Formula, Space group, Theory, Remark, Theoretical VBM–CBM gap [eV]
Mn4SeTe3, P4mm, PBE+D3(BJ), not the ground state, 0.00